compound & symmetry & case & method & remark & result \\
\hline
product complex of the gas-phase ligand exchange Zr(N(CH3)2)4 + Si2H6 → ZrH(N(CH3)2)3 + CH3N(CH3)SiH2SiH3 & - & multiplicity = 1 & ωB97M-V//ωB97X-D3(BJ) & not checked against measurements & ΔH_298 with respect to the isolated reactants -4.5 kJ/mol \\
hexagonal Pd$_{2}$Si & P$\bar{6}$2m, #189 & freestanding NW (wire axis ∥ [2$\bar{1}$$\bar{1}$0], D = 0.96 nm), 33-atom Pd$_{22}$Si$_{11}$ repeat unit, axial transport at 300 K & RPBE on rescaled r²SCAN geometries & not checked against measurements; partly reconstructed from the ideal cut; very sensitive to the Fermi level & ballistic conductance G$_{b}$ with E$_{F}$ shifted by -0.2 eV 1.16 G₀; ballistic conductance G$_{b}$ with E$_{F}$ shifted by -0.1 eV 2.84 G₀; ballistic conductance G$_{b}$ with E$_{F}$ shifted by +0.1 eV 1.54 G₀; ballistic conductance G$_{b}$ with E$_{F}$ shifted by +0.2 eV 1.96 G₀ \\